[LDA on r²SCAN+rVV10 geometries] FE Hf₀.₅Zr₀.₅O₂(001) (Pca2_1) between (001)-oriented iridium plates with no voltage across them, 8 cation planes thick, ordered alloy, fcc Ir strained to fit the film, abrupt single-domain model, polarization counted from cubic fluorite (remark: not checked against measurements; the electrode is strained by up to 7.4%; an electrode reconstructed): out-of-plane electric field in the film (negative if it opposes the polarization) = 2.4 MV/cm
[LDA on r²SCAN+rVV10 geometries] polar tetragonal (P4mm) KNbO₃(001) slab between the (001) faces of two short-circuited iridium electrodes, 17 cation planes thick, ending in KO, fcc Ir strained to fit the film, abrupt single-domain model (remark: not checked against measurements; carriers spilled into the film in r2SCAN+rVV10, so barriers and fields reflect a pinned band edge, not the interface): out-of-plane electric field in the film (negative if it opposes the polarization) = -1.5 MV/cm
[PBEsol on r²SCAN+rVV10 geometries] a shorted capacitor of tetragonal (P4mm) PbTiO3 (001) between Pt(001) electrodes, 17 cation planes thick, ending in PbO, at -2% biaxial strain, fcc Pt strained to fit the film, abrupt single-domain model (remark: not checked against measurements): out-of-plane electric field in the film (negative if it opposes the polarization) = -1.7 MV/cm
[RPBE on r²SCAN+rVV10 geometries] tetragonal P4mm PbTiO₃(001) slab between two Rh-terminated RhAl(001) contacts held at the same potential, 16 cation planes thick, ending in TiO2 below and PbO above, CsCl-type RhAl strained to fit the film, abrupt single-domain model, polarized toward the top interface (remark: not checked against measurements; the electrode is strained by up to 7.8%): out-of-plane electric field in the film (negative if it opposes the polarization) = -0.9 MV/cm
[RPBE on r²SCAN+rVV10 geometries] a shorted capacitor of polar (Pca21) Hf0.5Zr0.5O2 (001) between W(110) electrodes, 8 cation planes thick, ordered alloy, bcc W strained to fit the film, abrupt single-domain model, polarization counted from cubic fluorite, with 1/2 N added for each outermost cation at its top interface, polarized away from the top interface (remark: not checked against measurements): out-of-plane electric field in the film (negative if it opposes the polarization) = 0.6 MV/cm
[PBEsol on r²SCAN+rVV10 geometries] capacitor at V = 0 (film: wurtzite Al₀.₆₇Sc₀.₃₃N (0001), both electrodes: TiC (111) with Ti termination), 8 cation planes thick, ordered alloy with zigzag chains of the rarer cation, rock-salt TiC strained to fit the film, abrupt single-domain model (remark: not checked against measurements; the electrode is strained by up to 7.1%; a band edge is near the Fermi level in r2SCAN+rVV10, so carriers may spill into the film): out-of-plane electric field in the film (negative if it opposes the polarization) = -2.1 MV/cm
[PBEsol on r²SCAN+rVV10 geometries] short-circuited Rh(110)/Pca2_1-Hf₀.₅Zr₀.₅O₂(001)/Rh(110) heterostructure, 8 cation planes thick, ordered alloy, fcc Rh strained to fit the film, abrupt single-domain model, polarization counted from cubic fluorite (remark: not checked against measurements): out-of-plane electric field in the film (negative if it opposes the polarization) = 0.6 MV/cm
[LDA on r²SCAN+rVV10 geometries] (001)-oriented polar orthorhombic Hf₀.₅Zr₀.₅O₂ (space group Pca2_1) between short-circuited titanium-terminated TiN(111) electrodes, 8 cation planes thick, ordered alloy, rock-salt TiN strained to fit the film, abrupt single-domain model, polarization counted from cubic fluorite, with 1/2 O removed for each outermost cation at its top interface, polarized away from the top interface (remark: not checked against measurements; the film became distorted at an interface): out-of-plane electric field in the film (negative if it opposes the polarization) = -2.4 MV/cm
[RPBE on r²SCAN+rVV10 geometries] capacitor at V = 0 (film: wurtzite Al₀.₆₇Sc₀.₃₃N (0001), both electrodes: CoSi₂ (111) with Si termination), 8 cation planes thick, ordered alloy with zigzag chains of the rarer cation, fluorite-type CoSi2 strained to fit the film, abrupt single-domain model (remark: not checked against measurements; an electrode reconstructed): out-of-plane electric field in the film (negative if it opposes the polarization) = 0.9 MV/cm
[RPBE on r²SCAN+rVV10 geometries] wurtzite AlN(0001) sandwiched between short-circuited Zr(0001) electrodes, 8 cation planes thick, hcp Zr strained to fit the film, single domain (remark: not checked against measurements; an electrode reconstructed; an interface reacted): out-of-plane electric field in the film (negative if it opposes the polarization) = 2.6 MV/cm
[LDA on r²SCAN+rVV10 geometries] a shorted capacitor of polar (Pca21) Hf0.5Zr0.5O2 (001) between B-ended TiB2(0001) electrodes, 8 cation planes thick, ordered alloy, AlB2-type TiB2 strained to fit the film, abrupt single-domain model, polarization counted from cubic fluorite (remark: not checked against measurements): out-of-plane electric field in the film (negative if it opposes the polarization) = 3.2 MV/cm
[RPBE on r²SCAN+rVV10 geometries] Ru(0001)/m-ZrO₂(001) (P21/c)/Ru(0001) capacitor under short-circuit boundary conditions, 8 cation planes thick, clamped to the polar phase's lattice, twofold axis a along the polar phase's long axis, hcp Ru strained to fit the film, abrupt single-domain model (remark: not checked against measurements; the electrode is strained by up to 5.5%): out-of-plane electric field in the film (magnitude) = 0.0 MV/cm
[LDA on r²SCAN+rVV10 geometries] shorted PbTiO₃ FeCAP (P4mm phase, (001) orientation) with SrO-terminated SrRuO₃(001) on both sides, 21 cation planes thick, ending in TiO2, cubic perovskite SrRuO3 strained to fit the film, abrupt single-domain model (remark: not checked against measurements; sensitive to spin; carriers spilled into the film in r2SCAN+rVV10, so barriers and fields reflect a pinned band edge, not the interface): out-of-plane electric field in the film (negative if it opposes the polarization) = -3.5 MV/cm
[PBEsol on r²SCAN+rVV10 geometries] polar tetragonal (P4mm) BaTiO₃(001) slab between the (001) faces of two short-circuited iridium electrodes, 17 cation planes thick, ending in TiO2, fcc Ir strained to fit the film, abrupt single-domain model (remark: not checked against measurements; carriers spilled into the film in r2SCAN+rVV10, so barriers and fields reflect a pinned band edge, not the interface): out-of-plane electric field in the film (negative if it opposes the polarization) = -1.8 MV/cm
[r²SCAN+rVV10] short-circuited TaN(001)/HfO₂(001)/TaN(001) heterostructure with HfO₂ in the polar orthorhombic phase (Pca2_1), 8 cation planes thick, rock-salt TaN strained to fit the film, abrupt single-domain model, polarization counted from cubic fluorite (remark: not checked against measurements; the electrode is strained by up to 6.4%; an electrode reconstructed): out-of-plane electric field in the film (negative if it opposes the polarization) = -4.2 MV/cm
[RPBE on r²SCAN+rVV10 geometries] a shorted capacitor of polar (Pca21) ZrO2 (001) between Si-ended CoSi2(001) electrodes, 8 cation planes thick, fluorite-type CoSi2 strained to fit the film, abrupt single-domain model, polarization counted from cubic fluorite (remark: not checked against measurements): out-of-plane electric field in the film (negative if it opposes the polarization) = -0.1 MV/cm